1. Al8SbAs7 (F-43m), C on Sb's site, an ordered alloy: DD-RSH-CAM r<sub>min</sub>(C–Al), charge state q = -1 2.01 Å, Δr(C) from the lattice site, q = -1 0.01 Å
2. cubic ordered Ga<sub>0.25</sub>Al<sub>0.75</sub>P (P-43m), carbon atom occupying a phosphorus lattice site, an ordered alloy: HSE06 r<sub>min</sub>(C–Al), charge state q = -1 2.00 Å, Δr(C) from the lattice site, q = -1 0.02 Å